Simulation summary

TiZrPtSe6 in P312, No. 149 by optB88-vdW (remark: without LO-TO splitting) → highest Γ-point phonon frequency 243 1/cm
zincblende beryllium telluride, +0.75% uniaxial strain along [001] by r2SCAN → calculated bandgap 2.3 eV [experiment: unstrained BeTe (F-43m): band gap 2.8 eV (indirect)]
Sn2TiS3Se3 in P3m1, No. 156, at 2 GPa by r²SCAN+D3(BJ) → lowest optical-branch frequency at the BZ center (negative for an imaginary mode) 26.05 1/cm
HfTa3Rh4 in Cm, No. 8, +0.8% biaxial strain in the (001) plane by PBEsol → atomic volume 16 Å³/atom